DFT results

r2SCAN gives cubic W3Mo (space group Fm-3m) an average frequency weighted by the W partial VDOS of 159 cm⁻¹ and an average frequency weighted by the Mo partial VDOS of 219 cm⁻¹.